DFT results

According to hybrid DFT (HSE06), the (Li_Zn–N_O) defect complex in GaInO₄Zn in P2/m, monoclinic (Ga and Zn ordered in rows, charge +1, spin 1/2, on the O site with 2 Ga and 2 Zn at a mean 2.03 Å, about C1 symmetry, nucleus: Zn with 4 O at 1.95 to 2.21 Å, 2.34 Å from the atom with the most spin) (remark: this charge is never the stable one) has an eQV_zz/h (⁶⁷Zn) of 29.7 MHz, an EFG asymmetry (V_xx − V_yy)/V_zz of 0.13, a local spin population from Voronoi analysis of 0.037 electrons, an atomic s spin population ρ_s (PAW sphere) of 0.003 electrons, a p contribution to the site's PAW-sphere spin magnetisation of 0.011 electrons and a d-orbital spin population in the atom's PAW sphere of 0.014 electrons.
According to PBEsol on HSE06 geometries, the (In_Zn–V_Zn) defect complex in B4 OZn (charge +1, spin 1, about Cs symmetry, nucleus: Zn with 4 O at 1.94 to 2.00 Å, 2.0 Å from the atom with the most spin, mean of 2 alike, the lower in isotropic coupling's size of 2 such) has an eQV_zz/h (⁶⁷Zn) of 11.6 MHz and a local spin population from Voronoi analysis of 0.016 electrons.